Calculated properties

Calculations on the Ag impurity in the coherent twin boundary (Σ3 [1-10](111) symmetric tilt) of FCC Cu (substituting for Cu, 1.51 solute atoms per nm²) with PBEsol + Landauer transport (remark: the same calculation in r2SCAN missed its lab check on pure metals' clean boundaries; the solute hardly binds there; the solute's site lies off the boundary plane; may not be converged) yield a ΔRA relative to the clean boundary of 0.016 fΩ m², an AR of 0.0427 fΩ m², an average reflection probability R of 4.54 % and a ballistic Landauer conductance per unit area of 1.064 ×10¹⁵ S/m².

With LDA on r²SCAN+rVV10 geometries, we obtain for Y in place of Hf paired with a vacancy of O at the 180° domain wall on (100) in polar orthorhombic (Pca21) HfO2 (with the tetragonal pattern kept and the polar layers in register, charge +1, defect at (0.5, 0, 0.5) and (0.25, -0.25, 0.25) of the non-polar parent's cell, 3-fold O site, one defect per 51 Å² of wall, wall moving with oxygen staying in its cation tetrahedron) (remark: not checked against measurements; depends on the cell's width) an Eb of the pristine domain wall (same wall area) of 0.316 eV.

With r²SCAN+rVV10//rev-vdW-DF2, we obtain for the reaction between the adsorbates Ti(N(CH3)2)2Cl2 and AlI2 that leaves Ti(N(CH3)2)2Cl and AlClI2 bound to the aluminum-terminated (110) face of Al3Ti (remark: the same calculation in rev-vdW-DF2 missed its lab check; further bonds break past the saddle) an activation energy Ea (reference: reactants adsorbed separately) of 0.54 eV.

With ωB97M-V//PBE0-D3(BJ), we obtain for the gas-phase reaction ZrCl2(OiPr)2 → ZrCl(OiPr)2 + Cl (remark: not checked against measurements) a ΔH_diss(298 K) of the bond of 499.1 kJ/mol, a ΔG_rxn at 298 K and 1 bar of 458 kJ/mol, a ΔG_rxn at 500 K and 1 bar of 429 kJ/mol and a ΔG_rxn at 700 K and 1 bar of 400 kJ/mol.

With rev-vdW-DF2//r²SCAN+rVV10, we obtain for a neutral Sb atom on Si's site in clean Si(111)-2×2 with adatoms (1.54 nm² cell) (remark: r2SCAN+rVV10 missed its lab check) a segregation energy from the sixth atomic layer to an adatom's place (negative if favourable) of -1.60 eV, a segregation energy from the sixth atomic layer to the top atomic layer (a site that bears an adatom) (negative if favourable) of -1.04 eV, a segregation energy from the sixth atomic layer to the top atomic layer (a threefold site) (negative if favourable) of -1.54 eV, an energy change on moving the atom from the sixth layer to the second layer of -0.66 eV and a segregation energy, 6th atomic layer → 3rd atomic layer (negative = favourable) of -0.36 eV.

Calculations on an O atom (bonded to 1 In and 2 Ga; 3.91 Å from the defect) at interstitial H (charge +1; as a hydroxyl; nearest metals Zn at 2.4 Å, In at 2.6 Å, In at 2.6 Å, Ga at 2.9 Å and Ga at 3.0 Å) in amorphous phase of In-Ga-Zn-O with 1:2:1 cation stoichiometry with LAK on r²SCAN geometries (remark: such values missed their lab check; a learned potential made the glass) yield a C_Q (e²qQ/h) of ¹⁷O of 4.77 MHz.

With rev-vdW-DF2//r²SCAN+rVV10, we obtain for the reaction Mo(cht)(CO)3 → Mo(cht)(CO)2* + CO* (Mo(cht)(CO)3 = tricarbonyl(cycloheptatriene)molybdenum) at a full inhibitor layer of 3-hexyne (bound by hexyne → C6H9* + ½ H2; 3.4 per nm²), less one molecule per cell, on clean (110) surface of tungsten (1.48 nm² cell) (remark: not checked against measurements; from a constrained structure, not a true saddle; the top may be a constrained point on the way into the layer) a transition-state energy relative to the separated reactants of -0.01 eV and a shift of the transition-state energy by the inhibitor, inhibited less uninhibited surface, each at its best site of 5.21 eV.

With RPBE//rev-vdW-DF2, we obtain for the H-elimination step SiH2N(C(CH3)(NCH3))(CH3)(ad) → SiHN(C(CH3)(NCH3))(CH3)(ad) + H(ad) on Ru(0001) (remark: not checked against measurements) a reaction energy for separately adsorbed reactants and products of -0.13 eV.

With rev-vdW-DF2, we obtain for SiCl adsorbed on Rh(211) a q_Bader(ads) of 0.56 e, a ΔWF on adsorption, 1.07 nm² per adsorbate of 0.17 eV and a harmonic ν_max of the adsorbate of 527 1/cm.

With ωB97M-V/SMD//B3LYP-D4, we obtain for the aqueous cleavage of the Si-H bond of Si(SiH3)(CH3)(OH)-H (a cluster model of silicon with carbon) by HF (3 further explicit waters, etchant at 1 mol/L, associative path) (remark: this method missed its lab check) a gas-phase electronic component of the free-energy barrier at 25 °C of 36.6 kJ/mol, a continuum solvation term of the activation Gibbs energy ΔG‡ at 25 °C of -10.5 kJ/mol, a ZPE contribution to ΔG‡ at 25 °C of -2.8 kJ/mol, a ΔH_therm contribution to ΔG‡(25 °C) of 0.5 kJ/mol and a −TΔS contribution to ΔG‡ at 25 °C of 47.2 kJ/mol.

With ωB97M-V/SMD//B3LYP-D4, we obtain for the intermediate in the aqueous cleavage of the B-O bond of B(OH)2-OSi(OH)3 (a cluster model of borosilicate glass) by OH⁻ (3 further explicit waters, etchant at 1 mol/L, associative path; at this point: adduct) a B-O WBO (bond to leaving group) of 0.77, an IAO charge on the central B atom of 0.88 e and a net atomic charge of the leaving O from IAO population analysis of -0.93 e.

With r²SCAN ΔSCF on HSE06 geometries, we obtain for a Si atom (bonded to 1 O at 1.67 Å and 3 C at 1.81 to 1.92 Å; 1.8 Å from the defect's centre; 0.8 Å into the 4H-SiC from the interface) at a C dangling bond (backed by three Si) (charge -1; 0.8 Å into the 4H-SiC from the interface) in a stack of SiO2 on 4H-SiC(11-20) (remark: atoms' shifts narrowly missed their lab check; one small model of the interface; the frozen core made Si's shifts 12% too large in test molecules) a Si 2p chemical shift relative to the same atom in the absence of the defect of -1.02 eV.

Calculations on an O atom (bonded to 1 In, 1 Ga and 1 Zn; 3.02 Å from the defect) at interstitial H (charge -1; as H on metal; nearest metals In at 1.8 Å, Zn at 2.0 Å, In at 2.8 Å, Ga at 2.9 Å and Zn at 3.2 Å) in amorphous phase of In-Ga-Zn-O with 1:3:2 cation stoichiometry with r²SCAN (remark: not checked against measurements; a learned potential made the glass; usually not the lowest form at this charge; without the cell's charged background, about 0.2 eV higher per unit of positive charge; with the core hole its sign may differ) yield an initial-state oxygen 1s core-electron binding energy minus its mean value in the film without defects of -0.32 eV and an initial-state contribution to the O 1s binding energy shift, referenced to the same atom with no defect present of -0.13 eV.

With r²SCAN, we obtain for P42/nmc tetragonal ZrO2, Nd on 6.25% of cation sites, compensating O vacancies on 1.56% of O sites (clamped to the polar phase's (111) plane at 0% biaxial strain, in its own lowest orientation, one quasi-random Zr30Nd2O63 cell) (remark: not checked against measurements; the tetragonal cell is distorted, and is tetragonal only on average) an average ion-clamped dielectric constant ε∞ of 5.01.

With ωB97X-D3(BJ), we obtain for gaseous Ge(NH2)2⁺ (doublet, cation of: diamidogermanium) a distance between the central Ge atom and a coordinating N atom of 1.776 Å and a ∠N–Ge–N of 112 °.

With HSE06 (partly with r²SCAN force constants) + T-matrix and Boltzmann transport, we obtain for As at the Al position (AsAl) in sapphire (aluminum(III) oxide) (charge -2, As relaxed off the site, no free-carrier scattering, 1e20 defects/cm³, averaged over directions) (remark: the same calculation in r2SCAN missed its lab check on dopants that give free carriers; the defect's scattering is probably a little low) a lattice thermal conductivity κL at 200 K of 37.5 W m⁻¹ K⁻¹, a lattice thermal conductivity κL at 400 K of 18.6 W m⁻¹ K⁻¹ and a lattice thermal conductivity κL at 600 K of 13.2 W m⁻¹ K⁻¹.